With r2SCAN, we obtain for a Zn atom (bonded to 4 O; 2.58 Å from the defect) at interstitial H (charge -1; as a hydroxyl; nearest metals Zn at 2.4 Å, Zn at 2.4 Å, Zn at 2.6 Å, Zn at 2.6 Å and Zn at 2.7 Å) in amorphous Ga-Zn oxide (Ga:Zn = 1:5) (remark: not checked against measurements; a learned potential made the glass; metals trap two of the electrons, and in HSE06 such forms are almost never as stable as charge +1; includes a lasting rearrangement of the glass; without the cell's charged background, about 0.2 eV higher per unit of positive charge; with the core hole its sign may differ) an initial-state zinc 1s core-electron binding energy minus its mean value in the film without defects of -0.34 eV and an initial-state zinc 1s core-electron binding energy minus that of the same atom without the defect of -0.05 eV.

With r2SCAN, we obtain for a Zn atom (bonded to 4 O; 2.41 Å from the defect) at an O vacancy holding two H (charge 0; as two H on metals; the missing O was bonded to 1 In, 1 Ga and 1 Zn; nearest metals Ga at 1.9 Å, Zn at 2.3 Å, In at 2.5 Å, Ga at 2.8 Å and Ga at 3.1 Å) in amorphous InGaZnO4 (remark: not checked against measurements; a learned potential made the glass; includes a lasting rearrangement of the glass; with the core hole its sign may differ) an initial-state zinc 1s core-electron binding energy minus its mean value in the film without defects of 0.15 eV and an initial-state zinc 1s core-electron binding energy minus that of the same atom without the defect of 0.14 eV.

Calculations on a Zn atom (bonded to 4 O; 3.01 Å from the defect) at interstitial H (charge +1; as a hydroxyl; nearest metals Zn at 2.6 Å, In at 2.6 Å, In at 2.6 Å, Zn at 3.0 Å and Ga at 3.0 Å) in amorphous InGaZnO_x (In/Ga/Zn molar ratio 2/1/1) with r2SCAN (remark: not checked against measurements; a learned potential made the glass; without the cell's charged background, about 0.2 eV higher per unit of positive charge; with the core hole its sign may differ) yield an initial-state zinc 1s core-electron binding energy minus its mean value in the film without defects of 0.27 eV and an initial-state zinc 1s core-electron binding energy minus that of the same atom without the defect of 0.06 eV.

Calculations on a Zn atom (bonded to 4 O; 2.27 Å from the defect) at interstitial H (charge -1; as H on metal; nearest metals Zn at 1.7 Å, In at 1.9 Å, Zn at 2.3 Å, Zn at 2.9 Å and Ga at 3.1 Å) in amorphous InGaZnO_x (In/Ga/Zn molar ratio 1/1/2) with r2SCAN (remark: not checked against measurements; a learned potential made the glass; usually not the lowest form at this charge; includes a lasting rearrangement of the glass; without the cell's charged background, about 0.2 eV higher per unit of positive charge; with the core hole its sign may differ) yield an initial-state zinc 1s core-electron binding energy minus its mean value in the film without defects of 0.32 eV and an initial-state zinc 1s core-electron binding energy minus that of the same atom without the defect of -0.25 eV.

Calculations on a Zn atom (neighbours O at 1.89, 1.91, 2.05 and 2.05 Å; nearest metal Ga at 2.80 Å; 3.63 Å from the defect) at an O vacancy (charge +2; the missing O was bonded to 2 Ga and 2 Zn; nearest metals Ga at 1.8 Å, Zn at 2.3 Å, Zn at 2.6 Å, Ga at 2.6 Å and Zn at 3.0 Å) in Ga-Zn-O in the amorphous phase (Ga:Zn at. ratio 2:1) with r2SCAN (remark: not checked against measurements; a learned potential made the glass; includes a lasting rearrangement of the glass; without the cell's charged background, about 0.2 eV higher per unit of positive charge; with the core hole its sign may differ) yield an initial-state zinc 1s core-electron binding energy minus its mean value in the film without defects of 0.69 eV and an initial-state zinc 1s core-electron binding energy minus that of the same atom without the defect of 1.12 eV.

Calculations on a Zn atom (bonded to 5 O; 2.60 Å from the defect) at interstitial H (charge +1; as a hydroxyl; nearest metals Zn at 2.4 Å, Ga at 2.4 Å, Ga at 2.5 Å, Ga at 2.5 Å and Zn at 2.6 Å) in amorphous In-Ga-Zn oxide (In:Ga:Zn = 1:3:6) with r2SCAN (remark: not checked against measurements; a learned potential made the glass; includes a lasting rearrangement of the glass; without the cell's charged background, about 0.2 eV higher per unit of positive charge; with the core hole its sign may differ) yield an initial-state zinc 1s core-electron binding energy minus its mean value in the film without defects of 0.31 eV and an initial-state zinc 1s core-electron binding energy minus that of the same atom without the defect of 0.02 eV.

Calculations on a Zn atom (bonded to 5 O; to 4 O without the defect; 3.61 Å from the defect) at an O vacancy (charge +2; the missing O was bonded to 1 In and 3 Zn; nearest metals Zn at 2.0 Å, Zn at 2.3 Å, In at 2.6 Å, Zn at 2.7 Å and Zn at 3.3 Å) in amorphous In-Zn oxide (In:Zn = 1:3) with r2SCAN (remark: not checked against measurements; a learned potential made the glass; without the cell's charged background, about 0.2 eV higher per unit of positive charge; with the core hole its sign may differ) yield an initial-state zinc 1s core-electron binding energy minus its mean value in the film without defects of -0.21 eV and an initial-state zinc 1s core-electron binding energy minus that of the same atom without the defect of -0.07 eV.

With r2SCAN, we obtain for a Zn atom (bonded to 4 O; 3.97 Å from the defect) at an O vacancy holding one H (charge -1; as H on metal; the missing O was bonded to 2 In and 2 Zn; nearest metals Zn at 1.8 Å, In at 2.0 Å, Zn at 2.3 Å, In at 2.7 Å and In at 3.7 Å) in amorphous InGaZnO_x (In/Ga/Zn molar ratio 5/1/6) (remark: not checked against measurements; a learned potential made the glass; it may ionize in a larger cell; metals trap two of the electrons, and in HSE06 such forms are almost never as stable as charge +1; without the cell's charged background, about 0.2 eV higher per unit of positive charge; with the core hole its sign may differ) an initial-state zinc 1s core-electron binding energy minus its mean value in the film without defects of -0.02 eV and an initial-state zinc 1s core-electron binding energy minus that of the same atom without the defect of -0.23 eV.

With r2SCAN, we obtain for a Zn atom (bonded to 5 O; 3.28 Å from the defect) at interstitial H (charge -1; as H on metal; nearest metals Zn at 1.7 Å, Zn at 1.8 Å, Zn at 2.2 Å, Zn at 2.7 Å and Zn at 2.9 Å) in amorphous InGaZnO_x (In/Ga/Zn molar ratio 1/1/4) (remark: not checked against measurements; a learned potential made the glass; usually not the lowest form at this charge; without the cell's charged background, about 0.2 eV higher per unit of positive charge; with the core hole its sign may differ) an initial-state zinc 1s core-electron binding energy minus its mean value in the film without defects of -0.08 eV and an initial-state zinc 1s core-electron binding energy minus that of the same atom without the defect of 0.05 eV.